formula	case	method	remark	Mo 3d5/2 initial-state shift vs. Mo bound to 6 F in MoF$_{6}$(g) [eV]
bare (111) surface of cubic bixbyite In$_{2}$O$_{3}$	Mo atom (bonded to 6 F, and to O of the surface) of intact adsorbed MoF6, adsorbed at a surface density of 0.56 × 10¹⁴ per cm²	r²SCAN ΔSCF on r²SCAN+rVV10 geometries	not checked against measurements; partly dissociated, with a bond stretched by over 18%; at best metastable, as a reacted form is lower; a bond of the surface opens; less sure for a transition metal in a compound	-2.22